Q: What does r2SCAN+rVV10 give for KAuUTe3 in Cmcm, orthorhombic?
A: The m_h* along c is 2.0 m_e and the m_h* (∥ a) is 5.2 m_e.